We ran DFT (PBEsol) on Bi3Te2Se2(001) (C2/m) (14.8 Å thin film) and found that its electronic DOS in a window of about ±0.2 eV centered on the Fermi energy is 0.433 states/eV per atom.

We ran DFT-LDA on intermetallic Mg2Sc2Zr(001) (I4/mmm) (11.0 Å thin film) and found that its electronic DOS in a window of about ±0.2 eV centered on the Fermi energy is 1.181 states/eV per atom.

When the tantalum tungsten carbide Ta2WC3 (I4/mmm) is calculated with LDA (VWN), the electronic DOS in a window of about ±0.2 eV centered on the Fermi energy is 0.380 states/eV per atom.

We ran r2SCAN+rVV10 on the thorium osmium silicide ThOsSi3 (I4mm) and found that its electronic DOS in a window of about ±0.2 eV centered on the Fermi energy is 0.320 states/eV per atom.

We ran r2SCAN+SOC on intermetallic Nb3W2Mo4(10-10) (P-3m1) (7.8 Å thin film) and found that its electronic DOS in a window of about ±0.2 eV centered on the Fermi energy is 0.831 states/eV per atom.

We ran N12 on intermetallic HfZrSn(100) (P4/nmm) (8.2 Å thin film) and found that its electronic DOS in a window of about ±0.2 eV centered on the Fermi energy is 1.207 states/eV per atom.

When intermetallic CrNi5 (P4/mmm) is calculated with DFT (PBEsol), the electronic DOS in a window of about ±0.2 eV centered on the Fermi energy is 1.506 states/eV per atom, the spin polarization around the Fermi energy is -47.44 %, the arithmetic mean of the Voigt and Reuss shear moduli is 110.2 GPa, the VRH Young's modulus is 286.8 GPa, the elastic stiffness c11 is 431.4 GPa and the elastic stiffness c12 is 97.46 GPa.

We ran vdW-DF2 on the (110) surface of AuZn2Ga (P4/mmm) (7.4 Å film) (remark: doubtful) and found that its electronic DOS in a window of about ±0.2 eV centered on the Fermi energy is 0.287 states/eV per atom.